First-principles data

Calculations on the reaction O-VCl3* + NH3 → O-VCl2(NH2)* + HCl (co-reactant's ligand exchange; following O-H* + VCl4 → O-VCl3* + HCl; the grafted V is bonded to one O and one OH of the surface) on α-cristobalite SiO2(101) with 4.9 single silanols per nm² (1.63 nm² cell) with rev-vdW-DF2//r2SCAN+rVV10 (remark: r2SCAN+rVV10 missed its lab check on barriers; a lower path may exist) yield an activation barrier (from the adsorbed state) of 1.66 eV, a transition-state energy (relative to the separated reactants) of 0.40 eV, a reverse barrier (from the adsorbed products) of 0.12 eV and an overall barrier (largest rise from any state to a later one, desorption included) of 1.78 eV. Calculations on the etch step (*Ge)2(*GeBr)GeBr + NH3(g) → (*Ge)2(*GeBr)Ge(NH2) + HBr(g) (NH3 replacing Br) on Ge(100)-(2×1), with one Br on each dimer atom (1.28 nm² cell) with RPBE//r2SCAN+rVV10 (remark: r2SCAN+rVV10 missed its lab check on barriers; a higher saddle may lie on the way; no saddle was found) yield an activation barrier (from the adsorbed state) of 0.03 eV and an overall barrier (largest rise from any state to a later one, desorption included) of 0.75 eV.